Calculated properties

formula  symmetry  system  theory  remark  result
amorphous SiO2 with 4.1 OH per nm²  -  (cyclopentadienyl)tris(dimethylamido)hafnium adsorbed on a full inhibitor layer of HCOOH (bound by HCOOH + OH* → CHO2* + H2O; 4.1 per nm²), 1.45 nm² cell  transition-state theory on HSE06-D3(BJ)//r2SCAN+rVV10  not checked against measurements; one patch of a glass that a learned potential made; the slab has a lower form; with estimated vibrations  150 °C rate constant for desorption as the intact molecule, as log10(k/s⁻¹) 12.2
gas-phase reaction PH2(tBu) + HF → PH(tBu)F + H2  -  -  transition-state theory on PBE0-D3(BJ)  not checked against measurements; the barrier from the reactants' complex may be much higher  log10(k′/s⁻¹), with k′ the pseudo-first-order rate constant at 100 Pa co-reactant and 200 °C -22.5; log10(k′/s⁻¹), with k′ the pseudo-first-order rate constant at 100 Pa co-reactant and 300 °C -18.0; log10(k′/s⁻¹), with k′ the pseudo-first-order rate constant at 100 Pa co-reactant and 400 °C -14.9
ZnInGaO4  R3m  lithium interstitial, modeled as ordered, 1 x 10^20 defects per cm^3 of charge +1, ignoring phonon scattering by free carriers, mean over all directions  HSE06 (partly with r2SCAN force constants) + T-matrix and Boltzmann transport  the same calculation in r2SCAN missed its lab check on dopants that give free carriers; the defect's scattering is probably a little low; the real, disordered material conducts heat much less well; probably a little high, from the phonon mesh  lattice thermal conductivity suppression (1 − κ_L/κ_L,0) at 300 K 12 %; 300 K thermal resistivity rise due to defects 5.5 m K/kW
free-standing HfO2 slab (parent phase: polar orthorhombic Pca21, orientation: (011), cation layers: 12)  -  c as the polar axis, unpassivated  r2SCAN+rVV10  not checked against measurements; it may have no barrier to the lower form; only metastable  average bond length in cation layer 1 from the positive polar surface 2.036 Å; average bond length in cation layer 2 from the positive polar surface 2.119 Å; average bond length in cation layer 3 from the positive polar surface 2.111 Å; average bond length in cation layer 4 from the positive polar surface 2.140 Å; average bond length in cation layer 5 from the positive polar surface 2.116 Å; average bond length in cation layer 6 from the positive polar surface 2.118 Å
isolated neutral Zn–Bi diatomic system  -  stationary Zn atom bombarded by Bi at the stated lab energy, classical treatment, repulsive wall only, lowest state found  scalar-relativistic r2SCAN  not checked against measurements  elastic stopping cross section at 420 eV 734 eV Å²; elastic stopping cross section at 1259 eV 1430 eV Å²; elastic stopping cross section at 4196 eV 2720 eV Å²; elastic stopping cross section at 12589 eV 4500 eV Å²
gaseous SnCl(NMe2)  -  name: chloro(dimethylamido)tin  ωB97M-V//ωB97X-D3(BJ)  not checked against measurements; a structure keeps a stray imaginary mode  IE_ad 7.85 eV
dissociative ionization of gas-phase VOBr2 by electron impact to give VOBr⁺ + Br + 2e⁻  -  -  r2SCAN-D4//ωB97X-D3(BJ)  not checked against measurements  E_th (thermochemical, 0 K) 12.20 eV
gas-to-solid reaction forming one MoSi2(s) from MoF6(g) and 7/6 Si3H8(g), with 3/2 SiF4(g) and 14/3 H2(g) as by-products  -  -  RPBE//rev-vdW-DF2  this method missed its lab check, putting depositions too far uphill  ΔE_rxn (electronic) -7.44 eV; reaction free energy ΔG(T = 200 °C, p_i = 1 bar for each gas) -9.38 eV; reaction free energy ΔG(T = 300 °C, p_i = 1 bar for each gas) -9.74 eV; reaction free energy ΔG(T = 400 °C, p_i = 1 bar for each gas) -10.11 eV
amorphous In2O3  -  In atom (bonded to 4 O; 2.75 Å from the defect) at an O vacancy holding two H (charge +2; as one H on metal and a hydroxyl; the missing O was bonded to 4 In; nearest metals In at 1.9 Å, In at 2.2 Å, In at 2.3 Å, In at 2.5 Å and In at 3.7 Å)  HSE06 on r2SCAN geometries  such values missed their lab check, which had only other elements; a learned potential made the glass; the sign means little, as η is near 1  ¹¹⁵In nuclear quadrupole coupling constant (C_Q) 198 MHz
dissociation of adsorbed SiFI into SiI* and F* on Si-terminated C54 TiSi2(111)  -  -  optB88-vdW//rev-vdW-DF2  not checked against measurements  reaction energy E_rxn, non-interacting separate adsorbates 0.29 eV
gallium zinc oxide (amorphous, 1 Ga per 5 Zn)  -  Zn atom (neighbours O at 1.93, 1.98, 1.98 and 1.99 Å; nearest metal Zn at 2.89 Å; 4.16 Å from the defect) at interstitial H (charge 0; as H on metal; nearest metals Zn at 1.7 Å, Zn at 1.8 Å, Zn at 3.1 Å, Zn at 3.3 Å and Ga at 3.3 Å)  LAK on r2SCAN geometries  a learned potential made the glass; the structure isn't a minimum in HSE06; the isotropic part lacks core polarization; this form is never the stable one in HSE06  isotropic ⁶⁷Zn hyperfine coupling constant -16.6 MHz; principal ⁶⁷Zn hyperfine coupling constant of smallest magnitude -13.1 MHz; intermediate-magnitude principal component of the zinc-67 hyperfine interaction -16.3 MHz; principal value of A(⁶⁷Zn) with the largest magnitude -20.3 MHz
SiMe3(NHSiMe3) adsorbed on hydroxylated anatase TiO2(001), with 4.7 terminal OH per nm²  -  0.78 intact molecules per nm²  r2SCAN+rVV10  the real surface's reconstruction is left out  Bader net charge on the adsorbed molecule or its fragments 0.11 e; adsorbate-induced shift of the vacuum level -0.50 eV
SiO2 on InGaZnO4 (both amorphous)  -  O atom (bonded to 2 Si at 1.63 Å with an angle of 131°; 4.9 Å from the defect's centre; 5.5 Å into the amorphous SiO2 from the interface) at an O vacancy (charge 0; 3.0 Å into the amorphous SiO2 from the interface) in a stack  HSE06 ΔSCF  atoms' shifts narrowly missed their lab check; one small model of the interface; includes this model's interface dipole  ΔE_B(O 1s) referenced to the average line position inside the a-InGaZnO4 layer without the defect 1.50 eV
wurtzite GaN  -  mercury on the gallium site, overall spin moment 1 μB when the defect charge is 0, 0 μB when it is -1  HISS + one-dimensional multiphonon theory with HSE06 coupling  from an extrapolated curve; near or past the s-wave limit, so it only shows fast capture; such values missed their lab check badly, and real capture can be far faster  hole capture cross section by direct multiphonon emission at 300 K for the defect in charge state -1 3.5e-14 cm²
P42/nmc-phase HfO2 with 25% Zr on the cation sublattice, dopants filling neighbouring cation planes one by one, the planes normal to the c axis of the polar phase  -  Hf24Zr8O64 cell at its equilibrium lattice parameters  hybrid DFT (HSE06)  the same calculation in r2SCAN+rVV10 missed its lab check; functionals disagree widely  one third of the trace of the static dielectric tensor at fixed strain 71.0; ε_min^S (static, smallest principal value) 17.5; intermediate principal static κ at fixed strain 96.7; greatest principal value of the static relative permittivity tensor at zero strain change 98.9
gaseous Mo(NtBu)Br⁺  -  triplet, cation of: bromo(tert-butylimido)molybdenum  ωB97X-D3(BJ)  -  Mo–N distance 1.655 Å; Mo–Br distance 2.353 Å; Br–Mo–N angle 108 °
MnCl(CO)3⁻ + CO channel of dissociative attachment to MnCl(CO)4 in the gas phase  -  -  ωB97M-V//ωB97X-D3(BJ)  not checked against measurements; the double hybrid and the other functionals disagree  E_th (thermochemical, 0 K) -1.01 eV
gaseous ScCl2  -  -  ωB97X-D3(BJ)  -  dipole moment μ 0.02 D
Si–Si bond rupture on H₂O attack in aqueous medium (silicon represented by the cluster SiH2(OH)–SiH3)  -  direct mechanism in pure water, no adduct, 3 extra explicit H2O  r2SCAN-D4/SMD//B3LYP-D4  this method missed its lab check; in ωB97M-V/SMD it lies below a neighboring minimum, so is no barrier from that side  Gibbs free energy of TS2 (2 H transfers) relative to the separated reactants at 25 °C 61.4 kJ/mol
one Ta atom filling a single Si vacancy in the top atomic layer of the Si-terminated (10-12) facet of TaSi2  -  -  r2SCAN+rVV10 on rescaled rev-vdW-DF2 geometries  the same calculation in rev-vdW-DF2 missed its lab check on pure metals  substitutional formation energy E_form (Ta supplied by solid tantalum, Si removed to solid silicon) 2.28 eV; ΔE_seg (this site minus the equivalent site at 4.2 Å depth) 0.42 eV
reaction Ru(tmm)(CO)3(g) + 11 H2O(g) → Ru(s) + 7 CO2(g) + 14 H2(g)  -  tmm: trimethylenemethane  ωB97M(2) with measured sublimation enthalpies  the same calculation in ωB97M-V missed its lab check  ΔH_r at 298 K 3.36 eV
amorphous InGaZnO_x (In/Ga/Zn molar ratio 1/3/6)  -  Zn atom (bonded to 4 O; 2.47 Å from the defect) at interstitial H (charge -1; as a hydroxyl; nearest metals Zn at 2.5 Å, Zn at 2.5 Å, Zn at 2.6 Å, Zn at 2.8 Å and Zn at 3.0 Å)  DFT (r2SCAN)  such values missed their lab check; a learned potential made the glass; it may ionize in a larger cell; metals trap two of the electrons, and in HSE06 such forms are almost never as stable as charge +1  ⁶⁷Zn quadrupole coupling constant (C_Q) -20.1 MHz; EFG asymmetry parameter η 0.61
NH2/H-terminated AlN(10-10) (one NH2 on each surface Al, one H on each surface N)  -  band of the Si-N stretch of NH bonded to Al and Si (mixed with the skeletal bend at Si bonded to three C and N; bend of NH bonded to three Al; one mode per cell) at the reacting site after the step N-H* + SiMe3(NMe2) → N-SiMe3* + HNMe2, cell area 0.9 nm²  rev-vdW-DF2  not checked against measurements; the product may have lower forms  absolute IR intensity A per cell (E-field perpendicular to the surface) 61 km/mol
clean Si(100)-p(2×2) surface with asymmetric dimers  -  surface Si atom (bonded to 3 Si, and to N of the adsorbate; 0.2 Å below the adsorbate-free surface's top heavy atom) beside reacted SiMe3(NHSiMe3) (split into C3H9Si (on Si) and C3H10NSi (on Si)), adsorbate coverage of 0.85 per nm²  HSE06 ΔSCF on r2SCAN+rVV10 geometries  its lab check passed, but had no case like this; other products may be lower  Si 2p3/2 core ionization energy (relative to the vacuum level of the surface with no adsorbate, calibrated using one experimental peak) 104.79 eV; Si 2p3/2 chemical shift referenced to the substrate's own Si 2p3/2 line 0.50 eV